r²SCAN gives orthorhombic Mn<sub>3</sub>Co<sub>7</sub>Si<sub>2</sub> [Immm] a net magnetization of 1.65 μB per atom.

r²SCAN predicts that tetragonal Li<sub>4</sub>UO<sub>5</sub> [I4/m] has a calculated density of 5.78 g/cm^3, an energy above the convex hull of competing phases of -21 meV per atom and a cohesive energy E<sub>c</sub> of 5.31 eV/atom.

r²SCAN predicts that the (100) surface of tetragonal Ca<sub>24</sub>PdSn<sub>3</sub>O<sub>30</sub>(O<sub>2</sub>) [P4mm] has a surface energy per unit area of 0.73 J m⁻².

HSE06 gives Cs18Ti4O17 [P21/c] a calculated band-gap energy of 2.36 eV.

r²SCAN gives the (201) surface of tetragonal KMg<sub>12</sub>O<sub>10</sub>F<sub>5</sub> [P4/mmm] a surface energy per unit area of 1.09 J m⁻².

HSE06 predicts that trigonal Li<sub>17</sub>N<sub>6</sub>H [P31m] has a calculated band-gap energy of 2.65 eV.

r2SCAN+rVV10 predicts that monoclinic ordered RuAs<sub>0.5</sub>P<sub>0.5</sub> [P2<sub>1</sub>/m] has a site magnetic moment (max.) of 0.29 μ_B, a magnetization of 0.00 T and an unsigned degree of spin polarisation at E<sub>F</sub> of 0.00 %.

HSE06 predicts that tetragonal HgBe<sub>4</sub>Te<sub>5</sub> [I-4] has a calculated direct band gap of 2.98 eV and a bandgap calculated with spin–orbit coupling (SOC) of 2.24 eV.